When AgTi₂Zn (space group P4mm) is calculated with DFT (r2SCAN), the compression modulus is 117 GPa.